Compound  Space group  Case  Method  Remark  Result
TaNi₃  Pm3̄n  point defect Fe_Ni, 1/24 substitution  r²SCAN+rVV10  -  density of states within about 0.4 eV of the Fermi level 0.776 states/eV per atom; spin polarisation near the Fermi level -9.34 %; net spin moment of the cell 3.999 μB; largest spin moment on one atom 2.708 μB
4H-zinc(II) sulfide  -  point defect I_S (site 2 of 2), 1/16 substitution  r²SCAN  doubtful: the cell, or its vacuum, may be too small for this result  substitution energy 3.01 eV
Ru3Rh2CoAl6  Immm  (001) surface, 18.8 Å film  HSE06  -  work function 4.73 eV
TaNb₂W₃C₃  P3m1  neutral point defect Nb_Ta, 36-atom cell, μ_i = μ_i(pure element)  r²SCAN  -  formation energy 0.11 eV
Sc4Pt2AuAg  R-3m  neutral Pt-on-Au antisite, 32-atom cell  r²SCAN  -  mean outward shift of the defect site's first shell of neighbours -0.038 Å; largest shift of a host atom 0.040 Å
thallium trichlorostannate (TlSnCl₃)  P1̄  point defect In_Sn, 1/6 substitution  TM  -  net spin moment of the cell 1 μB; largest spin moment on one atom 0.369 μB
Y2ScZr3N6  C2/m  -  BEEF-vdW  -  density of states within about 0.4 eV of the Fermi level 0.260 states/eV per atom
FeCuO₃  R3̄  neutral point defect Feᵢ, 40-atom cell, μ_i = μ_i(pure element)  r²SCAN+rVV10  not the ground state  formation energy 0.17 eV